Calculated properties

Compound, Symmetry, System, Method, Remark, Result
YRuSn2 intermetallic, Cmcm, "(001) surface plane, 7.4 Å thick film", GGA-PBEsol, -, density of states within about 0.2 eV of the Fermi energy 0.625 states/eV per atom
barium indium lead phosphide (Ba2InPbP), P21/m, -, BEEF-vdW, -, density of states within about 0.2 eV of the Fermi energy 0.134 states/eV per atom
zirconium chromium germanide (ZrCrGe), P-62m, "(10-10) surface plane, 11.7 Å thick film", r²SCAN, -, density of states within about 0.2 eV of the Fermi energy 0.586 states/eV per atom; spin polarisation near the Fermi level -10.22 %; largest atomic spin magnetic moment 3.294 μ_B
ZrPdAg, P63/mmc, -, HSE, -, density of states within about 0.2 eV of the Fermi energy 0.584 states/eV per atom
Pd2AuIn2 intermetallic, P4/mbm, "(100) surface plane, 7.4 Å thick film", WC, -, density of states within about 0.2 eV of the Fermi energy 0.371 states/eV per atom
Ti3Rh intermetallic, Cmcm, "(001) surface plane, 17.5 Å thick film", vdW-DF3-opt1, -, density of states within about 0.2 eV of the Fermi energy 1.157 states/eV per atom
Ta5NbMo6 intermetallic, Immm, "(001) surface plane, 13.5 Å thick film", GGA-PBEsol, -, density of states within about 0.2 eV of the Fermi energy 0.828 states/eV per atom
terbium bismuth oxide (Tb2BiO2), I4/mmm, -, MS-B86bl, -, density of states within about 0.2 eV of the Fermi energy 1.910 states/eV per atom; spin polarisation near the Fermi level -93.91 %; largest atomic spin magnetic moment 5.786 μ_B
HfCo2Ga5, I4/mmm, "(100) surface, 9.8 Å film", r²SCAN, -, density of states within about 0.2 eV of the Fermi energy 0.422 states/eV per atom; spin polarisation near the Fermi level -12.46 %; largest atomic spin magnetic moment 1.579 μ_B
BaIr4In6 intermetallic, I-42m, "(100) surface plane, 10.5 Å thick film", HSE, -, density of states within about 0.2 eV of the Fermi energy 0.458 states/eV per atom
Sc4ZrZn intermetallic, P4/mmm, -, vdW-DF-C09, -, density of states within about 0.2 eV of the Fermi energy 1.315 states/eV per atom
lanthanum palladium antimonide (LaPdSb2), P4/nmm, "(100) surface plane, 6.7 Å thick film", GGA-PBEsol, -, density of states within about 0.2 eV of the Fermi energy 0.778 states/eV per atom
LaY2In6, P6/mmm, "(10-10) surface, 22.1 Å film", GGA-PBEsol, doubtful, density of states within about 0.2 eV of the Fermi energy 0.529 states/eV per atom
HfTi2Al2, P4/mbm, "(100) surface, 7.4 Å film", GGA-PBEsol, -, density of states within about 0.2 eV of the Fermi energy 1.257 states/eV per atom
NiAlP, F-43m, "(110) surface, 15.4 Å film", HSE, -, density of states within about 0.2 eV of the Fermi energy 0.110 states/eV per atom
HfSeTe, P21/m, "two-dimensional (2D) nanosheet, 2 layers thick", rev-vdW-DF2, -, density of states within about 0.2 eV of the Fermi energy 0.159 states/eV per atom
Mg6InGa5 intermetallic, C2/m, "(010) surface plane, 19.3 Å thick film", HSEsol, -, density of states within about 0.2 eV of the Fermi energy 0.357 states/eV per atom
BaPt2Al2 intermetallic, P4/nmm, -, MS1, -, density of states within about 0.2 eV of the Fermi energy 0.557 states/eV per atom
Au8Ag3Ga2, Cmmm, "(110) surface, 20.9 Å film", BEEF-vdW, -, density of states within about 0.2 eV of the Fermi energy 0.277 states/eV per atom
Co3PtPd2 intermetallic, C2/m, -, HSE12s, -, density of states within about 0.2 eV of the Fermi energy 0.260 states/eV per atom; spin polarisation near the Fermi level -6.20 %; largest atomic spin magnetic moment 2.475 μ_B
Lu2Ni2In intermetallic, P4/mbm, "(100) surface plane, 10.8 Å thick film", r²SCAN+SOC, doubtful, density of states within about 0.2 eV of the Fermi energy 0.612 states/eV per atom
manganese silicide (Mn3Si), Pmmn, "(001) surface plane, 4.2 Å thick film", r²SCAN, "doubtful: the cells may differ in a second way, such as a distortion that only some of them made, so their differences needn't come from the stated change", density of states within about 0.2 eV of the Fermi energy 0.933 states/eV per atom; spin polarisation near the Fermi level -23.24 %; largest atomic spin magnetic moment 3.211 μ_B
InVCGe, R3m, "two-dimensional (2D) nanosheet, 4 layers thick", LDA, -, density of states within about 0.2 eV of the Fermi energy 0.365 states/eV per atom
cobalt nitride (Co2N), -, "thin (100)-oriented layer, approximately 8 Å thick", vdW-DF3-opt2, -, density of states within about 0.2 eV of the Fermi energy 1.081 states/eV per atom